## SrMn2O4 [P21/c]
r²SCAN+U+rVV10 results
maximum local magnetic moment: 3.20 μB
magnetic polarization J: 0.00 T
energy gain of the FM state over the most stable alternative spin configuration: -93 meV per magnetic atom

## Na3Mn4AgBi4 [I4mm]
r²SCAN+rVV10 results
maximum local magnetic moment: 4.20 μB
magnetic polarization J: 0.00 T
spin polarization ratio at the Fermi energy (absolute value): 0.0 %
energy gain of the FM state over the most stable alternative spin configuration: -202 meV per magnetic atom

## MoCr2C2 [Cmcm]
r²SCAN results
maximum local magnetic moment: 2.00 μB
magnetic polarization J: 0.00 T
spin polarization ratio at the Fermi energy (absolute value): 0.0 %

## KCo4O8 [P63/mmc]
r²SCAN results
remark: the magnetic order is undecided
maximum local magnetic moment: 0.90 μB
magnetic polarization J: 0.00 T
spin polarization ratio at the Fermi energy (absolute value): 0.0 %
energy gain of the FM state over the most stable alternative spin configuration: -11 meV per magnetic atom

## Mn4VO5 [P21/m]
r²SCAN+U results
maximum local magnetic moment: 4.24 μB
magnetic polarization J: 0.00 T
energy gain of the FM state over the most stable alternative spin configuration: -109 meV per magnetic atom

## LiMnVF6 [P42nm]
r²SCAN+U results
maximum local magnetic moment: 4.23 μB
magnetic polarization J: 0.00 T
energy gain of the FM state over the most stable alternative spin configuration: -4 meV per magnetic atom

## LiMnTe2 [P3m1]
GGA-PBE results
maximum local magnetic moment: 3.87 μB
magnetic polarization J: 0.38 T
spin polarization ratio at the Fermi energy (absolute value): 79 %
energy gain of the FM state over the most stable alternative spin configuration: 32 meV per magnetic atom

## Rb2MnPdCl6 [P4/mmm]
r²SCAN+U results
maximum local magnetic moment: 4.37 μB
magnetic polarization J: 0.00 T
energy gain of the FM state over the most stable alternative spin configuration: -62 meV per magnetic atom